First-principles data

Calculations on interstitially incorporated O close to where an amorphous HfO2 film meets a single layer of MoS2 (5.5 Å into the amorphous HfO2 from interface 1, bonded to 1 Hf + 1 O at charge +1, bonded to 3 Hf at charge -2) with HSE06+D3(BJ) (remark: one site in one model; the defect moves or rebonds away from this site; its depth differs with its charge) yield a net spin polarization N↑ − N↓ in charge state -1 of 1 μB, a length of the shortest bond formed by the O atom, with Hf, charge state -1 of 2.001 Å, an IAO charge of the O atom, charge state -1 of -0.75 e and a largest atomic Hirshfeld spin population, on O, charge state -1 of 0.52 μB.

With r2SCAN+rVV10 on rescaled PBEsol geometries, we obtain for the (553) titanium nitride surface [Fm-3m, cubic] (unreconstructed, vicinal to Ti-ended (111), lowest-energy edge termination in PBEsol at midway chemical potentials, whose least coordinated atom is Ti with 3 neighbours, with 0.67 more N atoms per period than the crystal and its terraces would have) (remark: not checked against measurements; run without spin, though a magnetic state lies lower) a surface formation energy (chemical potentials midway between the pure elements' limits) of 3.92 J m-2.

Calculations on the band of the antisymmetric Si-O stretch of O bonded to Ru and two Si (one mode per cell) at the reacting site after the step O-Ru(C5H5)* + H2O → O-Ru(OH)* + CpH (earlier: RuCp2 binds at O-H and loses Cp as CpH) on α-cristobalite SiO2(101) surface with 4.9 single silanol groups per nm² (1.6 nm² cell) with rev-vdW-DF2 (remark: not checked against measurements; the product may have lower forms) yield a surface-normal component of the infrared intensity per cell of 1.2 km/mol.

With HSE, we obtain for the Hf_Zr–O_i pair in monoclinic zirconium dioxide [P21/c, monoclinic] (charge -1, spin 1/2, about C1 symmetry, nucleus: Zr with 8 O at 2.07 to 2.33 Å, 2.11 Å from the atom with the most spin) (remark: this charge is never the stable one; the isotropic part is numerically unsure by about 3 MHz; the isotropic part lacks core polarization) a zirconium-91 principal hyperfine coupling (smallest in magnitude) of 14.7 MHz, an intermediate-magnitude principal value of the ⁹¹Zr hyperfine tensor of 15.4 MHz and a ⁹¹Zr hyperfine interaction tensor eigenvalue of greatest magnitude of 16.2 MHz.

Calculations on the reaction Rh(acac)(CO)2* + O* → Rh(CH3C(O)CHC(CH2)O)(CO)2* + OH* on Rh(211) precovered with 7.9 O per nm² (1.78 nm² cell, acac: acetylacetonate) with harmonic transition-state theory on rev-vdW-DF2 (remark: this method missed its lab check on clean surfaces' barriers; the surface itself rearranges; the layer rearranges into a higher form than its reference, and a lower one may exist; the barrier may be too high, as the path starts above the reactants' lowest state; may be too fast, as any rise to the separated fragments isn't counted) yield a log10 k_fwd (s⁻¹ per site, unit coverages) at 200 °C of -1.0, a log10 k_fwd (s⁻¹ per site, unit coverages) at 300 °C of 1.2 and a log10 k_fwd (s⁻¹ per site, unit coverages) at 400 °C of 2.8.

Calculations on an O atom (bonded to 1 In and 2 Ga; 2.57 Å from the defect) at an O vacancy holding two H (charge +2; as one H on metal and a hydroxyl; the missing O was bonded to 3 Ga; nearest metals Ga at 1.5 Å, Zn at 2.9 Å, Ga at 3.0 Å, Ga at 3.0 Å and Ga at 3.0 Å) in amorphous In-Ga-Zn oxide (In:Ga:Zn = 1:4:1) with HSE06 on r2SCAN geometries (remark: such values missed their lab check; a learned potential made the glass; includes a lasting rearrangement of the glass) yield a ¹⁷O quadrupole coupling constant (C_Q) of 5.68 MHz.

With HSE06-D3(BJ)//r2SCAN+rVV10, we obtain for the reaction Ca* + 2 F* + 2 HBr(g) → Ca vacancy + CaBr2(g) + 2 HF(g) at a top Ca atom (originally bonded to 7 F) on CaF2(111) (1.52 nm² cell) (remark: r2SCAN+rVV10 missed its lab check on which materials etch) an energy change of the overall reaction per etched atom of 5.62 eV.

With harmonic transition-state theory on optB88-vdW//rev-vdW-DF2, we obtain for the reaction Ru(C2H5)Cp(CO)2* → Ru(C2H5)(CO)2* + (Cp)* on Ru(10-15) precovered with 8.9 NH per nm² (1.69 nm² cell) (remark: the same calculation in rev-vdW-DF2 missed its lab check on clean surfaces' barriers; the barrier may be too high, as the path starts above the reactants' lowest state; only an estimate, as no saddle converged; may be too fast, as any rise to the separated fragments isn't counted) a log₁₀ of the forward rate constant k_f (s⁻¹) at 200 °C of -9.5, a log₁₀ of the forward rate constant k_f (s⁻¹) at 300 °C of -5.1, a log₁₀ of the forward rate constant k_f (s⁻¹) at 400 °C of -2.0 and a log₁₀ of the reaction probability per gas-surface collision at 300 °C, without blocking by the layer of -11.7.

Calculations on an interstitial Au in organosilicate glass (SiCOH) with CH2 making up a quarter of the inter-silicon bridges (charge -1, Fermi level at mid-gap, mean over cells' lowest sites) with DD-PBE0 on r2SCAN geometries (remark: not checked against measurements; the glass is a bond-switching model) yield a solution energy relative to a free Au atom of 0.27 eV.

Calculations on the reaction 1/2 Cl2(g) → Cl(surface) on initially unpassivated tantalum (110) surface with chlorine adsorbed to an areal density of 6.5 atoms/nm² (0.92 nm² cell) with rev-vdW-DF2//r2SCAN+rVV10 (remark: r2SCAN+rVV10 missed its lab check) yield a mean reaction energy between zero coverage and this coverage of -3.28 eV and a coverage-averaged reaction energy, 4.3 nm⁻² → this coverage of -3.12 eV.

With PBEsol ΔSCF on r2SCAN+rVV10 geometries, we obtain for a Mo atom (in Cl4Mo; bonded to 4 Cl, and to 4 Nb of the surface) of the adsorbed product of the step MoCl5 → MoCl4* + Cl* on bare Nb(110) (coverage 0.81 per nm²) (remark: its lab check passed, but had no case like this; its calibration, in a metal, may not carry over; the product may have lower forms; less sure for a transition metal in a compound) a Mo 3d5/2 binding energy (referenced to the Fermi level, calibrated to one measured line) of 227.45 eV.

Calculations on polar orthorhombic (Pca21) ZrO2 with Y on 12.5% of the cation sites and W on 6.25% of the cation sites (stress-free, one quasi-random Zr26Y4W2O64 cell, uniform polarization reversal with oxygen crossing the cation planes, through Pbcm) with HSE06 on r2SCAN+rVV10 geometries (remark: not checked against measurements) yield a transition-state energy for polarization switching, relative to the initial polar state of 188.1 meV per formula unit.